DFT results

When Cl substituting for S (site 2 of 2) in SeS (P212121) (1 in 16) is calculated with DFT-LDA, the net spin moment of the cell is 1 μB and the largest spin moment on one atom is 0.573 μB.

When a BaAgSi(11-20) slab (P6_3/mmc) (10.9 Å slab) is calculated with HSE06 hybrid DFT, the density of states within about 0.2 eV of the Fermi level is 0.676 states/eV per atom.

We ran HSE06 hybrid DFT on a VPd(001) slab (P4/nmm) (5.9 Å slab) (remark: doubtful) and found that its density of states within about 0.2 eV of the Fermi level is 0.776 states/eV per atom.

When V_La× in CaMg2LaAg4 (R-3m) (32 atoms/cell) is calculated with r2SCAN meta-GGA, the density of states within about 0.4 eV of the Fermi level is 0.512 states/eV per atom.

We ran r2SCAN meta-GGA on Cs8Ag3AuBi4 (C2/m) and found that its energy of mixing from Cs2AuBi and Cs2AgBi in the Cmcm structure is 0.853 meV/atom.

When Si_C (next to 3 Ta and 3 Ti) in TiTa5Al2C4 (P-3m1) (25% Si substitution) is calculated with DFT (PBEsol), the density of states within about 0.4 eV of the Fermi level is 0.381 states/eV per atom.

We ran N12 on Ag substituting for Cu in AuCu3 (P63/mmc) (1 in 18) (remark: doubtful: it includes the strain energy of another functional's geometry) and found that its substitution energy is 0.3 eV.

When Nb2CoRuAl (C2/c) is calculated with PET-OMat-S (machine-learned potential), the formation energy is -0.2 eV/atom.

We ran rVV10 on a neutral W vacancy (next to 6 Se) in W3VS4Se4 (P3m1) (36-atom cell) and found that its density of states within about 0.4 eV of the Fermi level is 0.378 states/eV per atom, its spin polarisation near the Fermi level is -11.64 %, its net spin moment of the cell is 2.671 μB and its largest spin moment on one atom is 0.801 μB.

When FeCo2Pt3Ni2 (P4mm) is calculated with DFT (PBEsol), the lowest optical phonon at the zone centre (negative if imaginary) is 57.89 cm⁻¹.

When Au_Ta in tantalum(V) oxide (Ta2O5) (Cmmm) (site fraction 1/8) is calculated with BLYP (remark: doubtful: it includes the strain energy of another functional's geometry), the substitution energy is 13.0 eV.

We ran vdW-DF2 on the (10-11) surface of Hf6Zn7 (R-3m) (8.8 Å film) and found that its work function is 3.4 eV.

We ran MACE-MPA-0 (machine-learned potential) on TaNbMnRu3 (I4/mmm) and found that its volume is 15 Å³/atom.

We ran DFT (PBEsol) on Mo_Al in beta-nickel monoaluminide (site fraction 1/16) and found that its density of states within about 0.4 eV of the Fermi level is 0.555 states/eV per atom.

When a ZrPd2O6(11-20) slab (P-31m) (7.6 Å slab) is calculated with r2SCAN meta-GGA, the electron affinity is 6.5 eV.

We ran DFT (PBEsol) on a neutral Ni vacancy in FeNiAu2 (P4mm) (32-atom cell) and found that its density of states within about 0.4 eV of the Fermi level is 0.779 states/eV per atom, its spin polarisation near the Fermi level is -58.11 %, its net spin moment of the cell is 26.89 μB and its largest spin moment on one atom is 2.860 μB.

We ran DFT (PBEsol) on a half-Heusler TiNiGe(110) slab (9.9 Å slab) and found that its electron affinity is 4.2 eV.

When Se_As (site 2 of 2) in Ba2GeAs2 (P2_1/c) (site fraction 1/16) is calculated with BEEF-vdW, the net spin moment of the cell is 1.001 μB and the largest spin moment on one atom is 0.100 μB.

We ran DFT (PBEsol) on Ru4NiAl2Ge3 (Cm) and found that its density of states within about 0.4 eV of the Fermi level is 0.392 states/eV per atom, its highest zone-centre vibration of the computed cell is 337.1 cm⁻¹ and its energy of mixing from Ru4NiGe5 and Ru4NiAl5 in the C2/m structure is -42.48 meV/atom.

When V_W× (site 2 of 3) in Ta2NbW5 (Pmm2) (32-atom simulation cell, with respect to the elemental phases) is calculated with SOGGA (remark: doubtful: it includes the strain energy of another functional's geometry), the formation energy is 4.3 eV.

We ran HSE06 hybrid DFT on Pt_Pb in rock-salt lead monotelluride (Fm-3m) (site fraction 1/16) (remark: doubtful) and found that its net spin moment of the cell is 2 μB and its largest spin moment on one atom is 0.769 μB.

We ran r2SCAN meta-GGA on Zr4CO (P2/m) and found that its lattice constant a is 5.301 Å, its lattice constant b is 3.318 Å, its lattice constant c is 5.691 Å, its density is 6.518 g/cm³, its mean distance to the nearest neighbour is 2.291 Å and its mean distance from O to its 6 nearest neighbours is 2.328 Å.

When scandium oxide chloride (ScOCl) (Pmmn) is calculated with r²SCAN+rVV10, the formation energy is -3.3 eV/atom. As measured, it has a formation enthalpy of -957.3 kJ/mol (298 K).

When La2YScO6 (P-6m2) is calculated with MACE-MPA-0+D3(BJ) (machine-learned potential), the elastic Debye temperature is 348.2 K.

We ran r2SCAN meta-GGA on Hf4NiPtSi6 (Fmm2) and found that its density is 9.843 g/cm³, its mean distance to the nearest neighbour is 2.405 Å, its lattice constant a is 7.310 Å, its lattice constant b is 7.777 Å, its lattice constant c is 13.49 Å and its mean distance from Ni to its 3 nearest neighbours is 2.143 Å.

We ran r2SCAN meta-GGA on V_Te× (site 4 of 6) in ordered Mg0.25Cd0.625Hg0.125Te (Cm) (32 atoms/cell) and found that its mean outward shift of the defect site's first shell of neighbours is -0.252 Å and its largest shift of a host atom is 1.953 Å.

We ran DFT (PBEsol) on a RuCo2Ni2Al5(010) slab (Amm2) (4.0 Å slab) and found that its mean distance to the nearest neighbour is 2.438 Å, its distance between the film's outermost nuclei is 2.909 Å and its shortest distance between two atoms is 2.395 Å.

We ran r2SCAN meta-GGA on Pd_Zn× (next to 2 Pd and 10 Zn) in PdZn7 (Fm-3m) (32 atoms/cell) and found that its mean outward shift of the defect site's first shell of neighbours is -0.002 Å and its largest shift of a host atom is 0.125 Å.

We ran LAK on a Na2AgCl3(100) slab (I4/mmm) (7.8 Å slab) and found that its electron affinity is 2.5 eV.

We ran BEEF-vdW on W3B (Cmcm) and found that its density of states within about 0.4 eV of the Fermi level is 0.531 states/eV per atom.

When Mo_W in NbW3CN3 (P-6m2) (site fraction 1/9) is calculated with AM05 (remark: doubtful: it includes the strain energy of another functional's geometry), the substitution energy is -0.4 eV.

We ran HISS on V_Zn× (next to 2 Mg, 1 Ni and 9 Zn) in MgNiZn11 (P-1) (26 atoms/cell) and found that its density of states within about 0.4 eV of the Fermi level is 0.232 states/eV per atom.